First-principles data

With DFT-HSE06, we obtain for Cs3Ir2O6 in R-3 a sizes of the largest moments within atomic spheres (Ir) of 0.79 μB and a sizes of the largest moments within atomic spheres (O) of 0.21 μB. Calculations on NaCrPuO6 (sodium chromium plutonium oxide) in P21/c with DFT-HSE06 yield a theoretical least direct gap of 2.99 eV. Calculations on elemental sulfur in Cc with r2SCAN+rVV10 yield an energy of formation of 0.08 eV per atom. Experiment gives S (monoclinic, P21/c) a formation enthalpy of 0.3 kJ/mol (298 K, relative to rhombic S). Calculations on Zr4Ta2Al3C3 in C2/c with DFT-r2SCAN yield a volume of 16.1 Å³ per atom. With DFT-r2SCAN, we obtain for the V-Cr-Ga compound V5Cr4Ga in P4/mmm a bulk modulus of 124 GPa. Calculations on C12H12CuN2O2S in P-1 with r2SCAN+rVV10 yield a mean Bader basin volume (N) of 15.6 Å³, a mean Bader basin volume (H) of 6.6 Å³, a mean Bader basin volume (Cu) of 11.8 Å³, a mean Bader basin volume (C) of 9.8 Å³, a mean Bader basin volume (O) of 13.5 Å³ and a mean Bader basin volume (S) of 33.3 Å³. With DFT-r2SCAN, we obtain for antimony-121 Mössbauer spectra of Cu3Mg2SbO6 in R-3c an isomer shift against InSb (Sb) of 7.34 mm/s, a quadrupole coupling (Sb) of -2.12 mm/s, a field gradient Vzz (Sb) of 4.83 ×10²¹ V/m² and a field gradient's asymmetry (Sb) of 0.00. Calculations on MnRuIr6 in P-6m2 with DFT-r2SCAN yield an elastic constant (C11) of 574 GPa, an elastic constant (C12) of 199 GPa, an elastic constant (C13) of 197 GPa, an elastic constant (C33) of 606 GPa and an elastic constant (C44) of 119 GPa. With r2SCAN+U, we obtain for KNaWF6 (potassium sodium tungsten fluoride) in P-31c a net moment of 0.22 μB per atom. Calculations on SbAsSe3 in P21/m with r2SCAN+rVV10 yield a shear modulus of 11.1 GPa, a Young's modulus of 28.9 GPa, a Poisson ratio of 0.30, a density of 5.54 g/cm³, a hydrostatic bulk modulus of 23.4 GPa and a universal anisotropy index of 3.6. With DFT-r2SCAN, we obtain for MgGa2SiN4 in I-42m a mean Bader charge (Mg) of 1.70 e, a mean Bader charge (Ga) of 1.63 e, a mean Bader charge (Si) of 3.16 e and a mean Bader charge (N) of -2.03 e. With DFT-r2SCAN, we obtain for ZrTi2InB (zirconium titanium indium boride) in P4/mmm a states at the Fermi level of 0.27 per eV per atom. With DFT-r2SCAN, we obtain for Na3VOS3 in Cmc21 an elastic constant (C44) of 12.4 GPa, an elastic constant (C55) of 15.0 GPa and an elastic constant (C66) of 9.0 GPa. With DFT-r2SCAN, we obtain for NaBa2Cu3O6 (sodium barium copper oxide) in Fmmm an energy above hull of 0.0 meV/atom, a cohesive energy of 4.49 eV/atom and a density of 5.63 g/cm³. With DFT-r2SCAN, we obtain for Sc3IrPd2Sn3 in P-62m a reflectance (450 nm) of 43 %, a reflectance (550 nm) of 55 %, a reflectance (633 nm) of 53 % and a reflectance (650 nm) of 52 %. Calculations on the Y-Ir-Sn compound Y2IrSn in P21/m with DFT-r2SCAN (remark: metallic, and in good metals electrons carry most of the heat) yield a bulk over shear modulus of 2.24, a longitudinal sound speed of 3.93 km/s, a transverse sound speed of 2.08 km/s, a mean sound speed of 2.32 km/s, a Debye temperature of 237 K and a minimum lattice thermal conductivity of 0.53 W/(m K). With r2SCAN shifted to the HSE06 gap, we obtain for TlSb4F13 in I-4 an onset of direct absorption at 1 per μm of 6.30 eV, a theoretical onset above band gap of 0.27 eV, an onset of direct absorption at 10 per μm of 6.34 eV, a direct absorption at 589 nm of 0.00 per μm and an efficiency of an ideal solar cell 0.5 μm thick by direct absorption of 0.0 %. With DFT-r2SCAN, we obtain for CuMgScSe3 in P21/m a gap slope with pressure of -12.7 meV/GPa, a theoretical gap slope with log volume of 0.77 eV, a theoretical least direct gap slope with log volume of 0.74 eV and a hydrostatic bulk modulus of 61.1 GPa. Calculations on LiPuS2 (lithium plutonium sulfide) in R-3m with DFT-r2SCAN yield an effective density of valence states at 300 K of 1.4e+19 per cm³, a distance to the next valence band of its spin of 0.61 eV and a distance to the valence top of the other spin of 2.05 eV. Calculations on LaPtO3 (lanthanum platinum oxide) in C2/m with r2SCAN shifted to the HSE06 gap yield a refractive index at long wavelengths of 2.45, an electronic permittivity of 6.00, a refractive index at 589 nm of 2.57, a birefringence at long wavelengths of 0.075, a birefringence at 589 nm of 0.110 and an onset of direct absorption at 1 per μm of 3.17 eV. With DFT-r2SCAN, we obtain for ZrTa6Sn6 in P6/mmm a nearest neighbours (Ta–Ta) of 2.85 Å, a nearest neighbours (Ta–Sn) of 2.89 Å and a nearest neighbours (Zr–Sn) of 3.08 Å. With r2SCAN+rVV10, we obtain for KTl2Cl3 (potassium thallium chloride) in Immm an electron mass (along b) of 0.47 m_e, an electron mass (along a) of 0.53 m_e and an electron mass (along c) of 0.87 m_e. With r2SCAN with spin–orbit coupling, we obtain for K2Ba3Cu2Sb2S10 in C2/m a valence spin splitting of 0.00 meV, a valence spin splitting coefficient α of 0.00 eV Å, a conduction spin splitting of 0.00 meV and a conduction spin splitting coefficient α of 0.00 eV Å. Calculations on Ca2AgGe2 in C2/m with DFT-r2SCAN yield an interband ε2 (3 eV) of 15 and an interband ε2 (5 eV) of 5.8. Calculations on MgTiIn2 in P4/mmm with DFT-r2SCAN yield a net moment of 0.00 μB per atom. Calculations on the Mg-Zr-Zn compound MgZrZn17 in R3m with DFT-r2SCAN yield an energy of formation of -0.11 eV per atom. With DFT-r2SCAN, we obtain for the Y-Zn-Al compound Y2ZnAl in P4/mmm an elastic constant (C11) of 98.6 GPa, an elastic constant (C12) of 46.3 GPa, an elastic constant (C13) of 51.9 GPa, an elastic constant (C33) of 101 GPa, an elastic constant (C44) of 64.9 GPa and an elastic constant (C66) of 62.3 GPa. Calculations on HoErO2(CN2) in P3m1 with DFT-r2SCAN yield an electron density of states mass of 0.72 m_e, an effective density of conduction states at 300 K of 1.5e+19 per cm³, a distance to the next conduction band of 1.21 eV, a hole mass of 2.9 m_e, a hole density of states mass of 7.9 m_e and an effective density of valence states at 300 K of 5.6e+20 per cm³. With r2SCAN+rVV10, we obtain for C8H5F in P21/c a hole mass (at 10° from [101]) of 4.2 m_e, a hole mass (along b) of 5.0 m_e and a hole mass (at 23° from [10−1]) of 12 m_e. With DFT-r2SCAN, we obtain for the Au-Pd-Al compound Au2PdAl in P4/mmm a reflectance (450 nm) of 49 %, a reflectance (550 nm) of 49 %, a reflectance (633 nm) of 50 % and a reflectance (650 nm) of 51 %. Calculations on the Mg-Rh-Bi compound Mg8RhBi2 in C2/m with DFT-r2SCAN yield a states at the Fermi level of 0.32 per eV per atom. With r2SCAN+rVV10, we obtain for Bi3Sb2Te2 in C2/m an absorption of a small sphere in water (400 to 700 nm) of 10 μm²/μm³ and an absorption of a small sphere in water (700 to 1350 nm) of 2.7 μm²/μm³.